Calculated properties

[HSE06 hybrid DFT] Fe2Pd3Pt3 (Fmmm) (remark: not the ground state; doubtful: it includes the strain energy of another functional's geometry): formation energy referenced to the Pm-3m phases of FePd3 and FePt3 = -4.995 meV per atom